Computed values

When ordered Rb0.5K0.5Sc9Zr4O2 (space group Pmm2) is calculated with r²SCAN, the crystal density is 4.09 g/cm3, the ΔE vs. competing phases is 99 meV/atom, the E_coh is 4.80 eV atom⁻¹ and the D(EF) is 0.64 per eV per atom.
We ran r²SCAN on Sc2ZrPb3B4 (space group P-6m2) and found that its crystal density is 8.43 g/cm3 and its D(EF) is 0.308 per eV per atom.
We ran r²SCAN on BaMo2O5 (space group P2/m) and found that its crystal density is 6.91 g/cm3, its ΔE vs. competing phases is 35 meV/atom, its E_coh is 5.87 eV atom⁻¹ and its D(EF) is 0.20 per eV per atom.
When AgCu2TaTe2S2 (space group P222) is calculated with r²SCAN, the crystal density is 5.95 g/cm3, the ΔE vs. competing phases is 30 meV/atom and the E_coh is 4.13 eV atom⁻¹.
We ran optB86b-vdW on MnTa2F12 (space group R-3) and found that its crystal density is 5.01 g/cm3 and its ΔE vs. competing phases is -37 meV/atom.
When CaY7Si8Te24 (space group R3) is calculated with r2SCAN+rVV10, the crystal density is 5.00 g/cm3, the ΔE vs. competing phases is 27 meV/atom, the E_coh is 4.15 eV atom⁻¹ and the D(EF) is 0.31 per eV per atom.
When NaCdIn2(PO4)3 (space group C2/c) is calculated with r2SCAN+rVV10, the crystal density is 4.49 g/cm3, the ΔE vs. competing phases is -10 meV/atom and the E_coh is 5.06 eV atom⁻¹.
When PtBe (space group R-3m) is calculated with r²SCAN, the crystal density is 13.98 g/cm3, the ΔE vs. competing phases is 316 meV/atom, the E_coh is 5.19 eV atom⁻¹ and the D(EF) is 0.36 per eV per atom.
We ran r²SCAN on ZrAs2 (space group P-3m1) and found that its crystal density is 5.88 g/cm3, its E_coh is 4.15 eV atom⁻¹ and its D(EF) is 0.747 per eV per atom.
When ordered CdTe0.75S0.25 (space group I-42m) is calculated with r²SCAN, the crystal density is 5.52 g/cm3, the ΔE vs. competing phases is 18 meV/atom and the E_coh is 2.37 eV atom⁻¹.
When Ta7B2C6 (space group Immm) is calculated with r²SCAN, the crystal density is 14.18 g/cm3, the ΔE vs. competing phases is 283 meV/atom, the E_coh is 8.01 eV atom⁻¹ and the D(EF) is 0.28 per eV per atom.
When NaLiSn3O7 (space group P-1) is calculated with r2SCAN+rVV10, the crystal density is 5.26 g/cm3, the ΔE vs. competing phases is 99 meV/atom and the E_coh is 4.66 eV atom⁻¹.
We ran r²SCAN on Sc5Ti2B8C2H2 (space group R-3m) and found that its crystal density is 3.82 g/cm3, its ΔE vs. competing phases is 27 meV/atom, its E_coh is 6.07 eV atom⁻¹ and its D(EF) is 0.23 per eV per atom.
We ran r²SCAN on MnPdTe (space group F-43m) and found that its crystal density is 7.64 g/cm3, its ΔE vs. competing phases is 55 meV/atom, its E_coh is 3.66 eV atom⁻¹ and its D(EF) is 0.02 per eV per atom.
When La4Co3WO12 (space group P21/c) is calculated with r2SCAN+U, the crystal density is 7.18 g/cm3 and the ΔE vs. competing phases is 10 meV/atom.
When K6ZnAs2Te (space group R-3m) is calculated with r2SCAN+rVV10, the crystal density is 2.51 g/cm3, the ΔE vs. competing phases is 1 meV/atom and the E_coh is 2.35 eV atom⁻¹.
When ordered AgAlSn1.5Ge0.5S4 (space group P21) is calculated with r2SCAN+rVV10, the crystal density is 4.34 g/cm3, the ΔE vs. competing phases is 48 meV/atom and the E_coh is 3.94 eV atom⁻¹.
When ordered Ba0.25Sr0.75Ag (space group Pm) is calculated with r²SCAN, the crystal density is 5.27 g/cm3, the ΔE vs. competing phases is 4 meV/atom, the E_coh is 2.64 eV atom⁻¹ and the D(EF) is 0.56 per eV per atom.
We ran r2SCAN+rVV10 on K2PdTe2 (space group Immm) and found that its crystal density is 4.58 g/cm3, its ΔE vs. competing phases is -32 meV/atom and its E_coh is 3.19 eV atom⁻¹.
When ordered Hg0.25Cd0.75O (space group Cmmm) is calculated with r²SCAN, the crystal density is 9.23 g/cm3, the ΔE vs. competing phases is 57 meV/atom and the E_coh is 2.88 eV atom⁻¹.
When Sc2HfO5 (space group Cmc21) is calculated with r²SCAN, the crystal density is 5.41 g/cm3, the ΔE vs. competing phases is 18 meV/atom and the E_coh is 7.40 eV atom⁻¹.
When Ag2O3 (Fdd2) is measured, the density is 7.084 g/cm³. We ran r²SCAN on Ag2O3 (space group Fdd2) and found that its crystal density is 7.00 g/cm3 and its E_coh is 2.90 eV atom⁻¹.
We ran r2SCAN+U on MoTeO6 (space group P21/c) and found that its crystal density is 5.50 g/cm3 and its ΔE vs. competing phases is 24 meV/atom.
We ran r²SCAN on CaAu3Si (space group P4/nmm) and found that its crystal density is 10.74 g/cm3, its ΔE vs. competing phases is 5 meV/atom, its E_coh is 3.96 eV atom⁻¹ and its D(EF) is 0.41 per eV per atom.
When CuTa16Mo7O48 (space group P1) is calculated with r2SCAN+U, the crystal density is 8.51 g/cm3 and the ΔE vs. competing phases is 136 meV/atom.
In experiments on MgAl2O4 (Fd-3m), the cohesive energy is 6.101 eV per atom. In experiments on MgAl2O4 (spinel, Fd-3m), the density is 3.55 g/cm³. When MgAl2O4 (space group Cmcm) is calculated with r²SCAN, the crystal density is 3.96 g/cm3, the ΔE vs. competing phases is 97 meV/atom and the E_coh is 6.05 eV atom⁻¹.
We ran r2SCAN+rVV10 on Pt5CuAs (space group P4/mmm) and found that its crystal density is 17.22 g/cm3, its ΔE vs. competing phases is 44 meV/atom, its E_coh is 5.56 eV atom⁻¹ and its D(EF) is 0.67 per eV per atom.
As measured, Ag2SO4 (Fddd) has a density of 5.45 g/cm³ (orthorhombic, 302.4 K). When thenardite-type Ag2SO4 is calculated with r2SCAN+rVV10, the crystal density is 5.53 g/cm3, the ΔE vs. competing phases is -33 meV/atom and the E_coh is 3.99 eV atom⁻¹.
When Sr2CoCrO8 (space group P-1) is calculated with r²SCAN, the crystal density is 4.03 g/cm3 and the E_coh is 4.89 eV atom⁻¹.
When Ti2Au2N (space group P-3m1) is calculated with r²SCAN, the crystal density is 11.70 g/cm3, the ΔE vs. competing phases is 76 meV/atom, the E_coh is 5.19 eV atom⁻¹ and the D(EF) is 0.89 per eV per atom.
When Zn8B12O25 (space group Cm) is calculated with r2SCAN+rVV10, the crystal density is 4.27 g/cm3, the ΔE vs. competing phases is 54 meV/atom and the E_coh is 5.82 eV atom⁻¹.
We ran r2SCAN+rVV10 on TiSn2O6 (space group Pbcn) and found that its crystal density is 6.27 g/cm3, its ΔE vs. competing phases is 15 meV/atom and its E_coh is 5.63 eV atom⁻¹.